DFT results

With RPBE, we obtain for a single P atom adsorbed on W(110) (remark: the same calculation in r2SCAN+rVV10 missed its lab check on barriers) an activation energy for adatom hopping along the easiest direction of 0.812 eV.
With GGA-PBEsol, we obtain for one Pt adatom on H/Ge(100)-(2×1) with H–Ge–Ge–H dimers (remark: the same calculation in r2SCAN+rVV10 missed its lab check on barriers; a lower site may have been missed; the adatom is metastable, as it's lower once it enters or rearranges the surface; it may sink or react before it hops; it has partly or wholly broken a bond of the surface) an activation energy for adatom hopping along the easiest direction of 0.380 eV.
Calculations on a single adatom of Mg on a one-layer-thick MoTe2 sheet with GGA-PBEsol (remark: the same calculation in r2SCAN+rVV10 missed its lab check on barriers) yield an activation energy for adatom hopping along the easiest direction of 0.093 eV.
With r²SCAN+rVV10, we obtain for an isolated Mn adatom on NH-terminated TiN(111) (1 ML NH on the sites of the next N layer) (remark: this method missed its lab check on barriers; functionals disagree on its spin; an idealized termination) an activation energy for adatom hopping along the easiest direction of 0.568 eV.
With r²SCAN+rVV10, we obtain for a single Pt atom adsorbed on Au(111) (remark: this method missed its lab check on barriers) an activation energy for adatom hopping along the easiest direction of 0.168 eV.
Calculations on a single Zn atom adsorbed on Cu(111) with GGA-PBEsol (remark: the same calculation in r2SCAN+rVV10 missed its lab check on barriers) yield an activation energy for adatom hopping along the easiest direction of 0.055 eV.
Calculations on a single Cu atom adsorbed on Mo(211) with r²SCAN+rVV10 (remark: this method missed its lab check on barriers; the slab's magnetism may be an artefact) yield an activation energy for adatom hopping along the easiest direction of 0.349 eV, a hopping barrier in the direction with the second-lowest diffusion barrier of 1.128 eV and an activation energy for adatom exchange with a surface atom of 1.732 eV.
Calculations on a single Ag adatom on bare monoclinic ZrO2(-111) with r²SCAN+rVV10 (remark: this method missed its lab check on barriers) yield an activation energy for adatom hopping along the easiest direction of 0.319 eV.
With RPBE, we obtain for the Co monomer on Ta(110) with a quarter of the first-layer atoms replaced by Mg (remark: not checked against measurements; functionals disagree on its spin; the added element's arrangement is assumed) an activation energy for adatom hopping along the easiest direction of 1.420 eV and an activation energy for adatom exchange with a surface atom of 1.097 eV.
Calculations on a lone Au adatom on 1.5% biaxially compressed Rh(111) with RPBE (remark: not checked against measurements) yield an activation energy for adatom hopping along the easiest direction of 0.103 eV.
With GGA-PBEsol, we obtain for isolated Ag_ad on Ir(111) (biaxial tension, ε = 3%) (remark: not checked against measurements) an activation energy for adatom hopping along the easiest direction of 0.130 eV.
With r²SCAN+rVV10 in VASP, we obtain for a single Ti atom adsorbed on Al(100) (remark: this method missed its lab check on barriers; functionals disagree on its spin) an activation energy for adatom hopping along the easiest direction of 0.953 eV.
Calculations on a single Au adatom on Ru(0001) under 3% of biaxial compression with GGA-PBEsol (remark: not checked against measurements) yield an activation energy for adatom hopping along the easiest direction of 0.101 eV.
Calculations on a single Cu adatom on Ru(1 ML, pseudomorphic)/Pt(111) with r²SCAN+rVV10 (remark: not checked against measurements; the program warned about an electronic state; the slab's magnetism may be an artefact; the added element's arrangement is assumed) yield an activation energy for adatom hopping along the easiest direction of 0.180 eV.
With rev-vdW-DF2, we obtain for one adsorbed Fe atom on the bare (100) surface of ZrN (remark: the same calculation in r2SCAN+rVV10 missed its lab check on barriers; the program warned about an electronic state) an activation energy for adatom hopping along the easiest direction of 0.873 eV.
With rev-vdW-DF2, we obtain for a single Fe adatom on clean NiSi(010) (Pnma setting with b as the shortest axis) (remark: the same calculation in r2SCAN+rVV10 missed its lab check on barriers; probably depends on the cell's size; functionals disagree on its spin; the thin slab distorts; the surface is metastable, as it has a lower form) an activation energy for adatom hopping along the easiest direction of 1.278 eV and a hopping barrier in the direction with the second-lowest diffusion barrier of 1.930 eV.
With GGA-PBEsol, we obtain for a single Sb adatom on Ag(100) (remark: the same calculation in r2SCAN+rVV10 missed its lab check on barriers) an activation energy for adatom hopping along the easiest direction of 0.800 eV and an activation energy for adatom exchange with a surface atom of 0.733 eV.
Calculations on a single Ag adatom on hydroxylated α-Al2O3(0001), with 15.3 bridging OH per nm² with rev-vdW-DF2 (remark: the same calculation in r2SCAN+rVV10 missed its lab check on barriers) yield an activation energy for adatom hopping along the easiest direction of 0.203 eV and a hopping barrier in the direction with the second-lowest diffusion barrier of 0.280 eV.
With GGA-PBEsol, we obtain for Ge/1T-SnS2 monolayer (single adatom) (remark: the same calculation in r2SCAN+rVV10 missed its lab check on barriers) an activation energy for adatom hopping along the easiest direction of 0.397 eV.
With GGA-PBEsol, we obtain for a single adatom of Nb on a one-layer-thick WSe2 sheet (remark: the same calculation in r2SCAN+rVV10 missed its lab check on barriers; a closer site of lower spin may have been missed; the adatom is metastable, as it's lower once it enters or rearranges the surface) an activation energy for adatom hopping along the easiest direction of 0.695 eV.
Calculations on a single Zr atom adsorbed on Zn(0001) with r²SCAN+rVV10 (remark: this method missed its lab check on barriers) yield an activation energy for adatom hopping along the easiest direction of 0.877 eV.
Calculations on a single Os adatom on bare RuAl(110) with r²SCAN+rVV10 (remark: this method missed its lab check on barriers; the program warned about an electronic state; the slab's magnetism may be an artefact) yield an activation energy for adatom hopping along the easiest direction of 1.065 eV.
With r²SCAN+rVV10, we obtain for a single Ir adatom on bare β-Mo2N(001) (remark: this method missed its lab check on barriers; a lower route may have been missed; a lower site may have been missed; the adatom is metastable, as it's lower once it enters or rearranges the surface; the slab's magnetism may be an artefact) an activation energy for adatom hopping along the easiest direction of 1.389 eV and a hopping barrier in the direction with the second-lowest diffusion barrier of 1.389 eV.
With RPBE, we obtain for a single F atom adsorbed on Zr(0001) (remark: the same calculation in r2SCAN+rVV10 missed its lab check on barriers; the program warned about an electronic state; the slab's magnetism may be an artefact) an activation energy for adatom hopping along the easiest direction of 0.271 eV.
Calculations on one Co adatom on Cl/Si(100)-(2×1) with Cl–Si–Si–Cl dimers with HSE06//r²SCAN+rVV10 (remark: the same calculation in r2SCAN+rVV10 missed its lab check on barriers; it lies within the top layers, so is no ordinary adatom; the saddle lies beneath the surface; functionals disagree on its spin) yield an activation energy for adatom hopping along the easiest direction of 0.760 eV.
Calculations on a single Mn atom adsorbed on Mg(0001) with GGA-PBEsol (remark: the same calculation in r2SCAN+rVV10 missed its lab check on barriers) yield an activation energy for adatom hopping along the easiest direction of 0.025 eV.
With GGA-PBEsol, we obtain for Zn/1T-PtSe2 monolayer (single adatom) (remark: the same calculation in r2SCAN+rVV10 missed its lab check on barriers) an activation energy for adatom hopping along the easiest direction of 0.142 eV.